DFT results

Task: estimate the HSE06 result for Mg$_{3}$Y$_{3}$RhAgZn (#174) (remark: doubtful).
Answer: average DOS within approximately ±0.2 eV of the Fermi level 0.603 states/eV per atom

Q: What does PBEsol give for Co2Ag2Ir3 (Cm) (-0.8% biaxial strain in the (001) plane)?
A: The average DOS within approximately ±0.2 eV of the Fermi level is 1.135 states/eV per atom, the spin polarisation near the Fermi level is -12.15 %, the maximum local spin moment is 1.666 Bohr magnetons, the E$_{strained}$ − E$_{unstrained}$ is 1.542 meV/atom and the ⟨σ$_{∥}$⟩ (tension positive) is -2.304 GPa.

Task: estimate the PBEsol result for Cr$_{8}$Co (#139) (+4.5% biaxial strain in the (001) plane).
Answer: average DOS within approximately ±0.2 eV of the Fermi level 1.034 states/eV per atom, spin polarisation near the Fermi level 13.24 %, maximum local spin moment 1.388 Bohr magnetons, E$_{strained}$ − E$_{unstrained}$ 65.07 meV/atom and ⟨σ$_{∥}$⟩ (tension positive) 19.58 GPa

Q: What does r2SCAN-L give for FePdAs (#129)?
A: The average DOS within approximately ±0.2 eV of the Fermi level is 0.593 states/eV per atom, the spin polarisation near the Fermi level is -44.40 % and the maximum local spin moment is 1.395 Bohr magnetons.